With r2SCAN+rVV10, we obtain for GaIn2FeTe4 [No. 5] a net spin moment of 0.00 Bohr magnetons per atom.

Calculations on Bi2FeZr6 [No. 189] with PBEsol yield a ρ of 8.81 g/cm^3 and a density of states at the Fermi energy of 1.00 per eV per atom.